Computed values

formula  space group  case  functional  remark  result
CsCl-type MnNi  -  -  DFT (PBE)  not the ground state  electronic density of states near the Fermi level (within about 0.4 eV) 0.841 states/eV per atom; highest spin moment of any atom 3.426 μ_B
TaW3Si8  Pmmm  +2% biaxial strain in the (001) plane  DFT (PBE)  -  electronic density of states near the Fermi level (within about 0.4 eV) 0.221 states/eV per atom; strain energy 15.52 meV atom⁻¹; mean in-plane stress (negative in compression) 8.601 GPa